crystal & case & theory & remark & nuclear quadrupole coupling constant C_Q of ¹⁷O [MHz] \\
\hline
reduced-density amorphous InGaZnO4 (ρ = 4.75 g cm⁻³) & O atom (bonded to 2 In, 1 Ga and 1 Zn; 3.97 Å from the defect) at interstitial H (charge -1; as a hydroxyl; nearest metals Ga at 2.5 Å, Zn at 2.5 Å, Ga at 2.9 Å, Zn at 2.9 Å and Zn at 3.2 Å) & HSE06 on r2SCAN geometries & such values missed their lab check; a learned potential made the glass; metals trap two of the electrons, and in HSE06 such forms are almost never as stable as charge +1; includes a lasting rearrangement of the glass & 3.99 \\